Computed values

gaseous GeCl2(OH)⁺ (singlet, cation of: dichloro(hydroxo)germanium) was studied in ωB97X-D3(BJ), where its Hirshfeld charge on the Ge atom equals 0.77 e, its Hirshfeld charge on each Cl atom equals 0.10 e and its Hirshfeld charge on the hydroxo ligand equals 0.02 e.

Within ωB97X-D3(BJ), gaseous GeCl2(PH3)⁻ (doublet, in loosely held pieces, anion of: dichloro(phosphine)germanium) is found to have a Hirshfeld charge on the Ge atom of -0.14 e, a Hirshfeld charge on each Cl atom of -0.37 e, a Hirshfeld spin population on the Ge atom of 0.78 and a Hirshfeld spin population on each Cl atom of 0.07.